First-principles data

cubic PaTlO₃ in Pm3̄m by r²SCAN -> formation energy -2.95 eV/atom